Calculated properties

MoVSe4 in P-6m2, no. 187, molybdenum-site bismuth, 1 in every 4 substituted by PBE+D3(BJ) → substitution energy 4.9 eV
Zr2CSn MAX phase, carbon-site boron, 1 in every 8 substituted by GGA-PBE (remark: doubtful) → substitution energy 0.8 eV